First-principles data

crystal & space group & case & method & remark & principal ¹⁷⁷Hf hyperfine value (smallest in size) [MHz] & principal ¹⁷⁷Hf hyperfine value (middle in size) [MHz] & principal ¹⁷⁷Hf hyperfine value (largest in size) [MHz] \\
\hline
monoclinic HfO$_{2}$ & - & Ta incorporated on the Hf sublattice (TaHf), charge 0, spin 1/2, about C1 symmetry, nucleus: Hf with 7 O at 2.05 to 2.25 Å, 3.44 Å from the atom with the most spin & HSE06 & hardly checked against measurements for such a metal; the isotropic part lacks core polarization & 9.05 & 9.38 & 10.1 \\
monoclinic HfZrO$_{4}$ & Pc, #7 & H–vacancy defect pair (H$_{i}$–V$_{O}$), polar orthorhombic phase, Hf and Zr in alternate (001) planes, charge -2, spin 1/2, on the O site with 1 Hf and 2 Zr at a mean 2.11 Å, about C1 symmetry, nucleus: Hf with 7 O at 2.02 to 2.28 Å, 3.39 Å from the atom with the most spin & HSE06 & hardly checked against measurements for such a metal; the isotropic part lacks core polarization & -5.21 & -5.65 & -7.08 \\